Calculated properties

Sb(0001) on IrO2(110) (rutile structure) / r2SCAN+rVV10 / interface distance d_int: 1.32 angstrom
CoAl (110)–MgF2 (100) interface / r2SCAN+rVV10 / interface distance d_int: 2.27 angstrom
Ir(001) on YF3(111) (β-YF3 structure) / r2SCAN+rVV10 / interface distance d_int: 2.14 angstrom
Ru (0001)–TiO2-terminated SrTiO3 (001) interface / r2SCAN+rVV10 / interface distance d_int: 2.04 angstrom
Cu (001)–Ta3N5 (011) interface / r2SCAN+rVV10 / interface distance d_int: 1.12 angstrom
Ni (001)–diamond-structured C (001) interface / r2SCAN+rVV10 / interface distance d_int: 1.68 angstrom
Mo (110)–zinc blende-structured SiC (110) interface / r2SCAN+rVV10 / interface distance d_int: 1.95 angstrom
Sr (001)–Mo2C (101) interface / r2SCAN+rVV10 / interface distance d_int: 1.99 angstrom
Pd(001) on La-ended La2SiO5(010) (X1 oxyorthosilicate structure) / r2SCAN+rVV10 / interface distance d_int: 1.58 angstrom
Sb (0001)–TiAl-terminated Ti3AlC (001) interface / r2SCAN+rVV10 / interface distance d_int: 2.26 angstrom
Al (111)–ScPO4 (100) interface / r2SCAN+rVV10 / interface distance d_int: 2.07 angstrom
Nb (110)–BeAl2O4 (100) interface / r2SCAN+rVV10 / interface distance d_int: 2.02 angstrom
Cu (001)–BaSO4 (100) interface / r2SCAN+rVV10 / interface distance d_int: 1.69 angstrom
Au (001)–MgCO3 (10−14) interface / r2SCAN+rVV10 / interface distance d_int: 2.59 angstrom
Ir (001)–Nb2O5 (110) interface / r2SCAN+rVV10 / interface distance d_int: 2.03 angstrom
Ni (001)–AlPO4 (10−12) interface / r2SCAN+rVV10 / interface distance d_int: 1.54 angstrom
Pd (111)–baddeleyite-structured ZrO2 (001) interface / r2SCAN+rVV10 / interface distance d_int: 1.65 angstrom
Cu(111) on Sr-ended SrSnO3(010) (orthorhombic perovskite structure) / r2SCAN+rVV10 / interface distance d_int: 2.42 angstrom
Be(0001) on MgO(110) (rock salt structure) / r2SCAN+rVV10 / interface distance d_int: 2.17 angstrom
Al (111)–LaAlO3 (10−14) interface / r2SCAN+rVV10 / interface distance d_int: 2.07 angstrom
Ir (001)–MgWO4 (010) interface / r2SCAN+rVV10 / interface distance d_int: 2.16 angstrom
Pb (111)–PdCoO2 (01−11) interface / r2SCAN+rVV10 / interface distance d_int: 1.35 angstrom
Os(0001) on C(0001) (graphite structure) / r2SCAN+rVV10 / interface distance d_int: 3.70 angstrom
Ag (001)–SrMoO4 (001) interface / r2SCAN+rVV10 / interface distance d_int: 2.38 angstrom
Rh (111)–β-silicon nitride-structured Si3N4 (0001) interface / r2SCAN+rVV10 / interface distance d_int: 1.79 angstrom
Cu (001)–SnO2 (101) interface / r2SCAN+rVV10 / interface distance d_int: 1.65 angstrom
Mg (0001)–La2SiO5 (−101) interface / r2SCAN+rVV10 / interface distance d_int: 1.96 angstrom
Ag(111) on ZrO2(001) (tetragonal zirconia structure) / r2SCAN+rVV10 / interface distance d_int: 2.36 angstrom
Pd (001)–Al-terminated Ti2AlN (0001) interface / r2SCAN+rVV10 / interface distance d_int: 1.77 angstrom
RuAl (110)–4H-structured SiC (10−10) interface / r2SCAN+rVV10 / interface distance d_int: 1.66 angstrom
Pd(111) on Sn-ended SrSnO3(010) (orthorhombic perovskite structure) / r2SCAN+rVV10 / interface distance d_int: 2.04 angstrom
Ta (110)–SrF2 (111) interface / r2SCAN+rVV10 / interface distance d_int: 2.30 angstrom